HSE06@PBE predicts that Si₂GeN₄ in P1 (uniaxial strain ε = +1% along [010]) has a calculated electronic band gap of 5.18 eV.
Measurements on Si3N4 (amorphous) find an electron mass of 0.5 m_e (film, approximate value). PBEsol gives beta-silicon nitride in P6₃/m (+1% equibiaxial strain in (101̄0), other strain components zero) an effective mass of electrons of 0.50 mₑ.
r²SCAN+D3(BJ)-ATM gives HfSi₃O₈ in P2/m a volume of 8.9 Å³ per atom.
r²SCAN gives CdSnO3 in Cm a ΔH_f of -1.54 eV atom⁻¹.
Experiment gives NiFe (tetrataenite, P4/mmm) a density of 8.28 g/cm³. PBEsol predicts that NiFe in P4/mmm has an a-axis length of 2.422 angstrom, a c-axis length of 10.97 angstrom, a D_calc of 8.866 g/cc and an avg. NN distance r_NN of 2.422 angstrom.
PBE predicts that Pt2GeSi in Pmn21 (+3% biaxial strain in the (001) plane, other dimensions held) has a mean density of states in a window of roughly ±0.2 eV centred on E_F of 0.273 states/eV per atom, a strain energy E_s of 27.52 meV atom⁻¹ and a mean in-plane stress σ_∥ (positive = tensile) of 8.452 GPa.
PBEsol predicts that BaSrHf₂O₆ in P4/mmm (biaxially strained by +2% in the (100) plane) has an effective mass of electrons of 0.48 mₑ.
PBE predicts that Al₄PN₂Sb in P3m1 has a volume of 16.4 Å³ per atom.
r²SCAN predicts that MgGeO2 in P4/nmm has an effective mass of electrons of 0.45 mₑ.
PBEsol gives Sr2Zr2P3Cl3 in Amm2 a calculated electronic band gap of 0.00 eV.
As measured, ZnO (F-43m) has a band gap of 3.27 eV (zinc blende). GW (G0W0 from PBE) gives zinc-blende ZnO a calculated lowest direct bandgap of 1.673 eV.
HSE06@PBE gives an isolated sheet of ordered InSe₀.₇₅S₀.₂₅ (in-plane ε_xx = ε_yy = +2%) a calculated electronic band gap of 1.74 eV.